Simulation summary

At the r2SCAN with HSE06 band edges level, GaN (000$\bar{1}$) with a CoAl overlayer (remark: this method failed its lab check) shows a Schottky barrier Φ$_{n}$ of 0.23 eV and a Schottky barrier Φ$_{p}$ of 2.92 eV. At the r2SCAN+rVV10 with HSE06 band edges level, Fd-3m LaMg2(100) on F-43m AlP(100) (remark: this method failed a lab check: a barrier's change between two metals on one substrate) shows a Schottky barrier Φ$_{n}$ of 0.56 eV and a Schottky barrier Φ$_{p}$ of 1.70 eV. According to r2SCAN with HSE06 band edges, N-terminated diamond (001) with a WSi$_{2}$ overlayer (remark: this method failed its lab check) has a Schottky barrier Φ$_{n}$ of 3.14 eV and a Schottky barrier Φ$_{p}$ of 2.16 eV. At the r2SCAN with HSE06 band edges level, AlN (10$\bar{1}$0) with a Ta$_{2}$Se overlayer (remark: this method failed its lab check) shows a Schottky barrier Φ$_{n}$ of 2.65 eV and a Schottky barrier Φ$_{p}$ of 2.96 eV. According to r2SCAN+rVV10 with HSE06 band edges, Im-3m Nb(110) on Pm-3m RbMnF3(110) (remark: this method failed a lab check: a barrier's change between two metals on one substrate) has a Schottky barrier Φ$_{n}$ of 2.54 eV and a Schottky barrier Φ$_{p}$ of 2.95 eV. According to r2SCAN with HSE06 band edges, Ga$_{2}$AsSb (001) with a ZrPt$_{3}$ overlayer (remark: this method failed its lab check) has a Schottky barrier Φ$_{n}$ of 0.20 eV and a Schottky barrier Φ$_{p}$ of 0.21 eV. At the r2SCAN+rVV10 with HSE06 band edges level, P63/mmc Ti2AlC(0001) on I41/a SrZnF4(101) (remark: this method failed a lab check: a barrier's change between two metals on one substrate) shows a Schottky barrier Φ$_{n}$ of 0.89 eV and a Schottky barrier Φ$_{p}$ of 6.77 eV. According to r2SCAN with HSE06 band edges, GaAs (001) with a VN overlayer (remark: this method failed a lab check: a barrier's change between two contacts on one III–V crystal; this method failed a lab check: a barrier's change between two nitrides or other such compounds on Si or Ge) has a Schottky barrier Φ$_{n}$ of 0.84 eV and a Schottky barrier Φ$_{p}$ of 0.38 eV. At the r2SCAN+rVV10 with HSE06 band edges level, I41md NbAs(103) on I-42d ZnCN2(110) (remark: this method failed a lab check: a barrier's change between two metals on one substrate) shows a Schottky barrier Φ$_{n}$ of 2.88 eV and a Schottky barrier Φ$_{p}$ of 2.04 eV. According to r2SCAN+rVV10 with HSE06 band edges, P63/mmc Ti2AlC(0001) on P31c Si3N4(10-10) (remark: this method failed a lab check: a barrier's change between two metals on one substrate) has a Schottky barrier Φ$_{n}$ of 3.64 eV and a Schottky barrier Φ$_{p}$ of 2.51 eV. At the r2SCAN+rVV10 with HSE06 band edges level, a hexagonal NbN (10$\bar{1}$0)/cubic CaS (100) stack (remark: this method failed a lab check: a barrier's change between two metals on one substrate) shows a Schottky barrier Φ$_{n}$ of 3.01 eV and a Schottky barrier Φ$_{p}$ of 0.39 eV. According to r2SCAN+rVV10 with HSE06 band edges, a tetragonal YSi$_{2}$ (103)/monoclinic GdNbO$_{4}$ (010) stack (remark: this method failed a lab check: a barrier's change between two metals on one substrate; 4f levels left out) has a Schottky barrier Φ$_{n}$ of 0.79 eV and a Schottky barrier Φ$_{p}$ of 4.39 eV. According to r2SCAN with HSE06 band edges, GaAs (001) with a LaPb$_{3}$ overlayer (remark: this method failed its lab check) has a Schottky barrier Φ$_{n}$ of 0.31 eV and a Schottky barrier Φ$_{p}$ of 0.91 eV. At the r2SCAN+rVV10 with HSE06 band edges level, Mo(110) on MgTiO3(10−14) (ilmenite structure) shows a Schottky barrier Φ$_{n}$ of 0.90 eV. At the r2SCAN+rVV10 with HSE06 band edges level, a cubic Laves phase YPt$_{2}$ (111)/rhombohedral KNdTe$_{2}$ (0001) stack (remark: this method failed a lab check: a barrier's change between two metals on one substrate; 4f levels left out) shows a Schottky barrier Φ$_{n}$ of 0.12 eV and a Schottky barrier Φ$_{p}$ of 1.47 eV. At the r2SCAN with HSE06 band edges level, AlN (10$\bar{1}$0) with an OsB$_{2}$ overlayer (remark: this method failed its lab check) shows a Schottky barrier Φ$_{n}$ of 2.00 eV and a Schottky barrier Φ$_{p}$ of 3.61 eV. According to r2SCAN with HSE06 band edges, AlGaN$_{2}$ (000$\bar{1}$) with an YPt$_{3}$ overlayer (remark: this method failed its lab check) has a Schottky barrier Φ$_{n}$ of 2.21 eV and a Schottky barrier Φ$_{p}$ of 1.97 eV. According to r2SCAN with HSE06 band edges, Si (110) with an α-FeSi$_{2}$ overlayer, with Li segregated at the interface (remark: this method failed its lab check) has a Schottky barrier Φ$_{n}$ of 0.38 eV and a Schottky barrier Φ$_{p}$ of 0.74 eV. According to r2SCAN+rVV10 with HSE06 band edges, Na (110) bonded to KBr (001) has a Schottky barrier Φ$_{n}$ of 0.95 eV. At the r2SCAN with HSE06 band edges level, ZnO (0001) with a Zr$_{5}$Si$_{3}$ overlayer (remark: this method failed its lab check) shows a Schottky barrier Φ$_{n}$ of -1.02 eV and a Schottky barrier Φ$_{p}$ of 3.52 eV. According to r2SCAN with HSE06 band edges, β-Ga$_{2}$O$_{3}$ (001) with a ScZn overlayer (remark: this method failed its lab check) has a Schottky barrier Φ$_{n}$ of -0.10 eV and a Schottky barrier Φ$_{p}$ of 4.29 eV. According to r2SCAN+rVV10 with HSE06 band edges, Sb(0001) on KMgF3(110) (cubic perovskite structure) has a Schottky barrier Φ$_{n}$ of 3.91 eV. According to r2SCAN+rVV10 with HSE06 band edges, a cubic MgAu (110)/hexagonal WSe$_{2}$ (0001) stack (remark: this method failed a lab check: a barrier's change between two metals on one substrate) has a Schottky barrier Φ$_{n}$ of 0.41 eV and a Schottky barrier Φ$_{p}$ of 1.01 eV. At the r2SCAN+rVV10 with HSE06 band edges level, Fm-3m ZrC(100) on P63/mmc K3Sb(0001) (remark: this method failed a lab check: a barrier's change between two metals on one substrate) shows a Schottky barrier Φ$_{n}$ of 0.63 eV and a Schottky barrier Φ$_{p}$ of 0.24 eV. According to r2SCAN+rVV10 with HSE06 band edges, Cd (0001) bonded to Si$_{2}$N$_{2}$O (110) has a Schottky barrier Φ$_{n}$ of 3.90 eV. At the r2SCAN+rVV10 with HSE06 band edges level, P63/mmc Ru(10-10) on Fm-3m LaP(100) (remark: this method failed a lab check: a barrier's change between two metals on one substrate) shows a Schottky barrier Φ$_{n}$ of -0.32 eV and a Schottky barrier Φ$_{p}$ of 0.39 eV. At the r2SCAN with HSE06 band edges level, β-Ga$_{2}$O$_{3}$ (001) with a RhIn overlayer (remark: this method failed its lab check) shows a Schottky barrier Φ$_{n}$ of 1.27 eV and a Schottky barrier Φ$_{p}$ of 2.91 eV. At the r2SCAN+rVV10 with HSE06 band edges level, a tetragonal CuAl$_{2}$ (110)/monoclinic Nb$_{2}$O$_{5}$ (100) stack (remark: this method failed a lab check: a barrier's change between two metals on one substrate) shows a Schottky barrier Φ$_{n}$ of 0.32 eV and a Schottky barrier Φ$_{p}$ of 3.79 eV. According to r2SCAN with HSE06 band edges, ZnO (10$\bar{1}$0) with a Pd$_{2}$Ge overlayer (remark: this method failed its lab check) has a Schottky barrier Φ$_{n}$ of 0.14 eV and a Schottky barrier Φ$_{p}$ of 2.36 eV. At the r2SCAN with HSE06 band edges level, 6H-SiC (0001) with a Pd$_{2}$Si overlayer (remark: this method failed its lab check) shows a Schottky barrier Φ$_{n}$ of 1.48 eV and a Schottky barrier Φ$_{p}$ of 1.43 eV. At the r²SCAN level, Pt substituting for Ti at the TiSi(010)/Si(110) interface (1.59×10¹⁴ per cm²) (remark: another sort of site lies lower; a nearly equal site gives another shift; an idealized interface; this method failed its lab check) shows a barrier height for electrons (Φ$_{B}$,n) of 0.26 eV and a p-type Schottky barrier height of 0.52 eV. At the r2SCAN with HSE06 band edges level, H-terminated diamond (111) with a V$_{3}$Sn overlayer (remark: this method failed its lab check) shows a Schottky barrier Φ$_{n}$ of 4.83 eV and a Schottky barrier Φ$_{p}$ of 0.47 eV.